Computed values

1. Sc3RuPt2, (10-10) film, about 12 Å thick ({211} on the underlying cubic axes), with Cu for the outermost Pt: GGA-PBEsol nearest-neighbor distance averaged over all atoms 2.678 Å, thickness t measured between outermost atomic centres 10.37 Å, substituent–host nearest-neighbor distance in the film 2.574 Å